When trigonal Sn2ZrPb3O9 (space group P-3m1, No. 164) (cell parameters taken from Pb3ZrTi2O9) is calculated with DFT (PBE), the average nearest-neighbor distance is 2.185 Å and the average nearest-neighbor distance at the 6-coordinate Sn site is 2.021 Å.
When ZrWN2 (space group P-6m2) (+3% uniaxial strain along [0001], other dimensions held) is calculated with DFT (PBE), the average nearest-neighbor distance is 2.214 Å, the shortest W nearest-neighbour distance is 2.152 Å and the distance from tungsten to the furthest atom in its first coordination sphere is 2.152 Å.
When orthorhombic IrWO4 (space group Pmmm, No. 47) (uniaxial strain ∥ [100]: +1%, transverse dimensions constant) is calculated with DFT (PBE), the average nearest-neighbor distance is 1.993 Å, the shortest W nearest-neighbour distance is 1.953 Å and the distance from tungsten to the furthest atom in its first coordination sphere is 2.067 Å.
We ran DFT (LDA) on α-Sn and found that its average nearest-neighbor distance is 2.804 Å, its lattice parameter a is 6.475 Å and its average nearest-neighbor distance at the 4-coordinate Sn site is 2.804 Å. When Sn (Fd-3m) is measured, a = 6.491 Å (diamond cubic, phase stable below 13.2 C).
When a free-standing 2D crystal of NiTe (cell parameters taken from CuTe) is calculated with DFT (PBEsol), the average nearest-neighbor distance is 2.498 Å, the thickness excluding van der Waals radii is 3.529 Å and the average nearest-neighbor distance at the 8-coordinate Ni site is 2.550 Å.
When BaSrHf2O6 (space group P4/mmm) (+1.5% biaxial strain in the (001) plane, other dimensions held) is calculated with DFT (PBEsol), the average nearest-neighbor distance is 2.242 Å, the shortest Ba nearest-neighbour distance is 2.958 Å and the distance from barium to the furthest atom in its first coordination sphere is 2.967 Å.
When cubic AgAuCd2 (space group Fm-3m, No. 225) (cell parameters taken from Mg2AuAg) is calculated with DFT (LDA), the average nearest-neighbor distance is 2.790 Å and the average nearest-neighbor distance at the 8-coordinate Cd site is 2.790 Å.
When monoclinic VInCd2O6 (space group C2/m, No. 12) (uniaxial strain ∥ [001]: +2%, transverse dimensions constant) is calculated with DFT (PBEsol), the average nearest-neighbor distance is 1.980 Å, the shortest In nearest-neighbour distance is 2.164 Å and the distance from indium to the furthest atom in its first coordination sphere is 2.201 Å.
We ran DFT (PBEsol) on SnPbSi (space group C2/m) (on the lattice of SnGeSi) and found that its average nearest-neighbor distance is 2.761 Å and its average nearest-neighbor distance at the 4-coordinate Pb site is 3.081 Å.
We ran DFT (PBE) on a sheet of GeBi2Te4 (-1.6% uniaxial strain in its plane, at right angles to a shortest lattice vector) and found that its average nearest-neighbor distance is 3.032 Å, its thickness excluding van der Waals radii is 11.12 Å, its shortest Ge nearest-neighbour distance is 3.005 Å, its distance from germanium to the furthest atom in its first coordination sphere is 3.019 Å and its resulting in-plane strain in the transverse direction is 0.378 %.
We ran DFT (PBE) on monoclinic BiTaP2O10 (space group Pm, No. 6) (cell parameters taken from TaBiV2O10) and found that its average nearest-neighbor distance is 1.733 Å and its average nearest-neighbor distance at the 2-coordinate P site is 1.516 Å.
When orthorhombic MoSb2 (space group Pnnm, No. 58) (cell parameters taken from CrSb2) is calculated with DFT (PBEsol), the average nearest-neighbor distance is 2.644 Å and the average nearest-neighbor distance at the 6-coordinate Mo site is 2.649 Å.
When tetragonal PdTiGe (space group P4/nmm, No. 129) (cell parameters taken from MoPdGe) is calculated with DFT (r2SCAN), the average nearest-neighbor distance is 2.585 Å and the average nearest-neighbor distance at the 12-coordinate Ti site is 2.758 Å.
When tetragonal ordered Hf0.5Ti0.5N (space group P4/mmm, No. 123) (sheared by +2.4% between the [100] and [001] axes) is calculated with DFT (r2SCAN), the average nearest-neighbor distance is 2.198 Å, the shortest Hf nearest-neighbour distance is 2.198 Å and the distance from hafnium to the furthest atom in its first coordination sphere is 2.200 Å.
When CaSb2O6 (space group P-31m) (on the lattice of PbSb2O6) is calculated with DFT (PBEsol), the average nearest-neighbor distance is 2.079 Å and the average nearest-neighbor distance at the 6-coordinate Ca site is 2.519 Å.
We ran DFT (r2SCAN) on orthorhombic Sn2CSi5 (space group Cmm2, No. 35) (uniaxial strain ∥ [010]: -2.25%, transverse dimensions constant) and found that its average nearest-neighbor distance is 2.197 Å, its shortest Sn nearest-neighbour distance is 2.276 Å and its distance from tin to the furthest atom in its first coordination sphere is 2.533 Å.